The (11-20) surface of ordered Ga0.5Al0.5N (P3m1) (4.7 Å thick layer) was studied in PBE+D4, where its VBM depth below vacuum equals 5.44 eV. Within PBE0@PBE, a two-dimensional structure of 2H-MoTe2 (layer number N = 1) is found to have a VBM depth below vacuum of 5.36 eV. Experimentally, MoTe2 (P63/mmc) has an ionisation energy of 4.9 eV ((0001) face, photoemission). Within PBE+D3(BJ), the (11-20) surface of MgSiN2 (R3m) (4.6 Å thick layer) is found to have a VBM depth below vacuum of 5.04 eV. A two-dimensional structure of ordered Mo0.5W0.5Te2 (C2/m) (4-layer) was studied in PBE0@PBE, where its VBM depth below vacuum equals 5.18 eV. Within HSE06, the (110) surface of zinc-blende AlP (F-43m) (7.7 Å film) is found to have a VBM depth below vacuum of 6.33 eV. The (10-10) surface of LuF3 (P-3m1) (13.4 Å film) was studied in HSE06@PBE, where its VBM depth below vacuum equals 11.17 eV. Within revPBE, the (001) surface of β-SnTe (15.7 Å thick layer) (remark: doubtful: the k-points may have missed a band edge, or a crossing of bands) is found to have a VBM depth below vacuum of 3.94 eV. Within HSE06, the (010) surface of CsNC (Amm2) (14.4 Å thick layer) is found to have a VBM depth below vacuum of 6.77 eV. A two-dimensional structure of ordered W0.5Mo0.5O3 (Pmn21) (layer number N = 1) was studied in rev-vdW-DF2 (remark: doubtful), where its VBM depth below vacuum equals 8.40 eV. Within LDA, the (001) surface of HfOS (P213) (11.3 Å film) is found to have a VBM depth below vacuum of 5.16 eV. Within vdW-DF-cx, the (010) surface of Rh2O3(II)-type In2O3 (11.2 Å thick layer) is found to have a VBM depth below vacuum of 6.50 eV. In experiments on In2O3 (Ia-3), the ionisation energy is 8.15 eV. The (001) surface of ST12 Ge (H-capped slab of thickness 10.7 Å) was studied in r²SCAN, where its VBM depth below vacuum equals 5.27 eV. Within HSE06, a two-dimensional structure of Ge2CrMoTe6 is found to have a VBM depth below vacuum of 5.46 eV. Within rev-vdW-DF2, a two-dimensional structure of CdI2-type MgI2 (layer number N = 1) is found to have a VBM depth below vacuum of 6.51 eV. The (010) surface of SnGe2N4 (P21/m) (4.8 Å film) was studied in r²SCAN, where its VBM depth below vacuum equals 6.08 eV. A two-dimensional structure of platinum sulfide (PtS2) (P-3m1) (2-layer) was studied in PBE+D3(BJ), where its VBM depth below vacuum equals 5.51 eV. The (11-20) surface of Al3PAs2 (P3m1) (7.9 Å thick layer) was studied in PBE+D3, where its VBM depth below vacuum equals 5.48 eV. Within LDA, a two-dimensional structure of ScSbTe3 (P2/m) (2-layer) is found to have a VBM depth below vacuum of 5.42 eV. Within PBE, the (11-20) surface of indium gallium zinc oxide (InGaZnO4) (R3m) (5.0 Å thick layer) is found to have a VBM depth below vacuum of 5.83 eV. A two-dimensional structure of CdI2-type NiO2 (3-layer) was studied in PBE+D2, where its VBM depth below vacuum equals 7.81 eV. Within PBEsol, the (100) surface of indium gallium telluride (InGaTe5) (I-4) (4.0 Å thick layer) is found to have a VBM depth below vacuum of 4.91 eV. Within vdW-DF, the (11-20) surface of ScInO3 (R3c) (5.4 Å film) is found to have a VBM depth below vacuum of 6.49 eV. The (100) surface of rutile HfO2 (12.1 Å thick layer) was studied in HSE06@PBE, where its VBM depth below vacuum equals 8.98 eV. Within r²SCAN+rVV10, a two-dimensional structure of CrOBr (Pmmn) (2-layer) is found to have a VBM depth below vacuum of 5.97 eV. Within PBE, a two-dimensional structure of WSSe (remark: doubtful) is found to have a VBM depth below vacuum of 5.81 eV. Within PBEsol, the (10-10) surface of Cd6Te5Se (P31m) (13.9 Å thick layer) is found to have a VBM depth below vacuum of 5.37 eV. Within HSEsol, the (001) surface of ordered Ge0.5Si0.5O2 (P21/c) (4.7 Å thick layer) is found to have a VBM depth below vacuum of 9.49 eV. The (010) surface of marcasite-type RuAs2 (12.3 Å thick layer) was studied in r²SCAN, where its VBM depth below vacuum equals 5.26 eV. Within LDA, the (11-20) surface of ordered Sn0.25Si0.25Ge0.5 (R3m) (H-capped slab of thickness 8.2 Å) is found to have a VBM depth below vacuum of 4.66 eV. Within HSE06@PBE, a two-dimensional structure of GaIn3Se3S (Cm) (layer number N = 1) is found to have a VBM depth below vacuum of 6.44 eV. The (11-20) surface of ordered Ge0.75Si0.25 (R3m) (H-capped slab of thickness 11.8 Å) was studied in LDA, where its VBM depth below vacuum equals 4.48 eV. The (100) surface of potassium copper sulfide (KCu3S2) (C2/m) (13.2 Å thick layer) was studied in PBEsol, where its VBM depth below vacuum equals 3.41 eV.